First-principles data

[r2SCAN+rVV10] one Au atom on free-standing pristine monolayer GaSe (remark: not checked against measurements; may not be converged; a trap on the path costs more to leave): penetration barrier through the sheet from the landing site = 0.86 eV
[LAK ΔSCF on r2SCAN geometries] metal-insulator-metal stack (monoclinic HfO2(010), Mo(110) electrodes, O excess of 5.6 atoms/nm²), O atom (bonded to 2 Hf at 2.23 to 2.28 Å and 3 Mo at 2.27 to 2.47 Å; 1.6 Å into the monoclinic HfO2(010) from the electrode's outer plane) in a stack (remark: atoms' shifts narrowly missed their lab check; one small model of the interface; the shift's zero is unsure by a few tenths of an eV): O 1s core-electron binding energy shift (ΔCEBE), zeroed at the mean 3 to 5.5 Å from the metal in the monoclinic HfO2(010) layer = -0.32 eV
[DFT (r2SCAN)] wurtzite AlN [P63mc], Sn on Al's site, charge +1: N Bader charge averaged over 3 atoms located 2.0 Å from the center of the defect = -2.12 e, q_Bader(N) for one atom 2.1 Å from the defect center = -2.13 e, q_Bader(N) for one atom 3.0 Å from the defect center = -2.39 e, Al Bader charge averaged over 3 atoms located 3.1 Å from the center of the defect = 2.40 e, Al Bader charge averaged over 7 atoms located 3.2 Å from the center of the defect = 2.40 e
[HSE06-D3(BJ)//r2SCAN+rVV10 with a ωB97M-V cluster correction] H-covered Si(001)-2×1 with rebonded SB steps, reaction H* + H* → H2(g) (recombinative desorption) at the two atoms of the upper terrace's last dimer (Ge-H and Ge-H), surface cell area 4.73 nm² (remark: not checked against measurements): energy change of reaction, final state = separated products = 1.61 eV, surface reaction energy excluding product desorption = 1.53 eV, desorption energy of the gaseous product = 0.08 eV
[DFT (r2SCAN)] tetragonal yttrium magnesium germanide Y2MgGe2 [P4/mbm], at the r2SCAN equilibrium geometry: v_F (Fermi-surface average) = 5.22 ×10⁵ m/s
[r2SCAN with semicore states] amorphous-phase Ga2O3, Ga atom (bonded to 5 O at 1.87 to 2.08 Å), sample 1, generated by quenching, no defect introduced (remark: such values missed their lab check; a learned potential made the glass): ⁷¹Ga quadrupolar coupling constant C_Q = 7.9 MHz
[transition-state theory on optB88-vdW//r2SCAN+rVV10] amorphous HfO2 with 6.7 OH/nm², reaction [C4H10O3P]H* + HfCl4 → [C4H10O3P]HfCl3* + HCl at a full inhibitor layer of butylphosphonic acid (bound by BuPO3H2 + OH* → PC4H10O3* + H2O; 3.3 per nm²), 1.19 nm² periodic slab, gas held at 10 Pa (remark: not checked against measurements; an unconfirmed saddle; one patch of a glass that a learned potential made; the separated products may be too high; with estimated vibrations): log10(net TOF / s⁻¹) at 150 °C, without competing reactions = 4.2, log10(net TOF / s⁻¹) at 250 °C, without competing reactions = 4.1, log10(net TOF / s⁻¹) at 350 °C, without competing reactions = 4.1
[rev-vdW-DF2] an adlayer of BH on Pt(111), 1.29 nm² cell (remark: the surface itself rearranges; at best metastable in rev-vdW-DF2): average formation energy per adsorbate at a coverage of 21.8 nm⁻², relative to gas-phase BH3 and H2 = -1.22 eV, average formation energy per adsorbate at a coverage of 22.5 nm⁻², relative to gas-phase BH3 and H2 = -1.18 eV
[r2SCAN + Boltzmann transport with a constant mean free path] hexagonal yttrium iridium boride YIr3B2 [P6/mmm], at the r2SCAN equilibrium geometry (remark: this method missed its lab check; the bands' parts of the mean Hall coefficient nearly cancel, so unequal scattering could change even its sign; so anisotropic that a polycrystal's value can lie far from the mean): ordinary R_H at 295 K (H ∥ a, low-field limit, negative if electron-like) = 1.48 ×10⁻¹⁰ m³/C, low-field ordinary Hall coefficient R_H at 295 K for B ∥ c = -4.26 ×10⁻¹⁰ m³/C, direction-averaged ordinary low-field Hall coefficient R_H at 295 K (negative for electrons) = -0.434 ×10⁻¹⁰ m³/C
[HSE06 on r2SCAN geometries] amorphous-phase InGaZnO4, O atom (bonded to 2 Ga and 1 Zn; 2.79 Å from the defect) at an O vacancy holding one H (charge +1; as H on metal; the missing O was bonded to 3 In and 1 Ga; nearest metals In at 2.1 Å, In at 2.2 Å, Ga at 2.3 Å, In at 2.3 Å and Ga at 3.3 Å) (remark: such values missed their lab check; a learned potential made the glass): ¹⁷O quadrupole coupling constant (C_Q) = 5.67 MHz
[r2SCAN+rVV10] otherwise H-covered Si(110), band of the rock of SiH3 bonded to Si (2 modes per cell) at the reacting site after the step Si2H6(g) → Si2H5* + H* (at two bonded surface atoms (bare Si and bare Si)), 1.3 nm² cell (remark: not checked against measurements; this method's intensities are noisy on Si and Ge, and weak ones by twofold or more; the product may have lower forms): IR intensity per cell from the dynamic dipole normal to the surface = 10 km/mol
[CCSD(T)//ωB97X-D3(BJ)] gas-phase dissociative electron attachment e⁻ + InMe(OMe)2 → InMe(OMe)⁻ + OCH3 (remark: not checked against measurements): minimum energy thermochemically required for the reaction at 0 K = 1.41 eV
[hybrid DFT (HSE06)] orthorhombic hafnium copper silicide Hf3Cu4Si4 [Immm], r2SCAN-optimized geometry with lattice parameters a < b < c: v_F (Fermi-surface average) = 5.77 ×10⁵ m/s
[ωB97X-D3(BJ)] gaseous BaI, name: barium monoiodide (remark: the neutral has a lower form): net Hirshfeld charge on the Ba atom = 0.40 e, net Hirshfeld charge on the I atom = -0.40 e, Hirshfeld atomic spin population of barium = 0.97, Hirshfeld atomic spin population of iodine = 0.03
[LAK on r2SCAN geometries] Ge (Fd-3m) with C on 3.12% of the Ge sites (1.4×10²¹ cm⁻³), periodic array of neutral dopants, at the undoped r2SCAN lattice, no spin-orbit coupling, conduction band edge taken at L (remark: not checked against measurements): energy separation of the Γ valley from the lowest conduction band minimum in the undoped crystal = 0.032 eV, change in Γ-valley energy upon doping, measured from the conduction band edge = -0.421 eV, undoped-host conduction valley offset from the CBM at 0.81 along Γ→X = 0.301 eV, doping-induced change in the Δ-valley energy (k = 0.81 ΓX) relative to the conduction band edge = 0.119 eV
[r2SCAN+rVV10] antipolar orthorhombic (Pbca) HfO2 with Gd on 12.5% of the cation sites and Nb on 12.5% of the cation sites, stress-free, one quasi-random Hf24Gd4Nb4O64 cell: average Bader charge per Gd atom = 2.20 e, average Bader charge per Hf atom = 2.73 e, average Bader charge per Nb atom = 2.87 e, average Bader charge per O atom = -1.34 e